Calculated properties

[HSE06 hybrid DFT] O vacancy with added N near the interface of monoclinic HfO2(001) on amorphous SiO2, located in the monoclinic-phase HfO2, 0.2 Å off interface #1 (remark: one site in one model; a metastable level; this method missed its lab check): (0/-1) charge transition level above the VBM of monoclinic HfO2 = 2.17 eV